Simulation summary

MoO2Cl2 adsorbed on a full inhibitor layer of diethyl sulfide (bound by Et2S → C2H5S* + C2H5*; 2.6 per nm²) on bare molybdenum(110) (1.54 nm² cell) was studied in transition-state theory on optB88-vdW//r2SCAN+rVV10 (remark: not checked against measurements; the inhibitors move aside, over an unknown barrier; with estimated vibrations), where its Arrhenius desorption activation energy of the intact molecule at 400 °C equals 3.37 eV, its log10 of the molecular desorption rate constant in s⁻¹ at 250 °C equals -14.4, its log10 of the molecular desorption rate constant in s⁻¹ at 400 °C equals -7.1 and its log10 of the molecular desorption rate constant in s⁻¹ at 550 °C equals -2.5.